## SrCrMn2F8 [Cmmm]
PBEsol results
remark: not the ground state
lowest optical phonon at the zone centre (negative if imaginary): 37.90 cm⁻¹

## Hf5Zr2N2 [C2/m]
PBEsol results
lowest optical phonon at the zone centre (negative if imaginary): 81.88 cm⁻¹

## LaFI2 [P63/mmc]
BLYP+D3(BJ) results
lowest optical phonon at the zone centre (negative if imaginary): 29.51 cm⁻¹

## SrMgPt2Si2 [P-3m1]
PET-OMAD-S (machine-learned potential) results
lowest optical phonon at the zone centre (negative if imaginary): 79.02 cm⁻¹

## Fr2KAlCl6 [Fm-3m]
PET-MAD-S 1.6 (machine-learned potential) results
lowest optical phonon at the zone centre (negative if imaginary): 37.19 cm⁻¹

## Ti5TaCo4 [P4/mmm]
MACE-MPA-0 (machine-learned potential) results
lowest optical phonon at the zone centre (negative if imaginary): 51.96 cm⁻¹

## Sr2HfTe4 [Pbam]
PET-OMAD-S (machine-learned potential) results
lowest optical phonon at the zone centre (negative if imaginary): 19.40 cm⁻¹

## BaCaBiBr [R-3m]
PBEsol results
lowest optical phonon at the zone centre (negative if imaginary): 38.04 cm⁻¹

## SrCa2Zn2Ga2 [R-3m]
PBEsol results
lowest optical phonon at the zone centre (negative if imaginary): 61.38 cm⁻¹

## NiAu5In4 [C2/m]
PBEsol results
lowest optical phonon at the zone centre (negative if imaginary): 33.71 cm⁻¹

## Sr2LaRh [R3m]
PET-OMAD-S (machine-learned potential) results
lowest optical phonon at the zone centre (negative if imaginary): 28.09 cm⁻¹

## InNiSb [F-43m]
PBEsol results
lowest optical phonon at the zone centre (negative if imaginary): 142.9 cm⁻¹

## TiNb3CN3 [R3m]
SevenNet-0 (machine-learned potential) results
lowest optical phonon at the zone centre (negative if imaginary): 83.36 cm⁻¹

## Ag2PO4 [Fddd]
PBEsol results
lowest optical phonon at the zone centre (negative if imaginary): 46.33 cm⁻¹

## RhPt2Zn [I4/mmm]
PET-OMat-S (machine-learned potential) results
lowest optical phonon at the zone centre (negative if imaginary): 92.23 cm⁻¹

## LaYBi2 [R-3m]
LDA results
lowest optical phonon at the zone centre (negative if imaginary): 88.60 cm⁻¹

## ordered Mg0.2Cd0.8S0.4Te0.6 [R3m]
PBEsol results
lowest optical phonon at the zone centre (negative if imaginary): 22.17 cm⁻¹

## Fe2NiAs [I4/mmm]
PBEsol results
lowest optical phonon at the zone centre (negative if imaginary): 135.8 cm⁻¹

## Sc4Zn [I4/mmm]
PET-OMat-S (machine-learned potential) results
lowest optical phonon at the zone centre (negative if imaginary): 101.9 cm⁻¹

## Zr6VGa2 [P-62m]
PBEsol results
lowest optical phonon at the zone centre (negative if imaginary): 78.43 cm⁻¹

## ordered In0.2Al0.8P0.8As0.2 [R3m]
PBEsol results
lowest optical phonon at the zone centre (negative if imaginary): 48.05 cm⁻¹

## Y3PdAg2 [P4/mmm]
PET-MAD-S 1.6 (machine-learned potential) results
lowest optical phonon at the zone centre (negative if imaginary): 55.51 cm⁻¹

## MgSnCoF6 [P312]
PBEsol results
lowest optical phonon at the zone centre (negative if imaginary): 92.81 cm⁻¹

## CaZnGe [P-6m2]
PBEsol results
lowest optical phonon at the zone centre (negative if imaginary): 60.95 cm⁻¹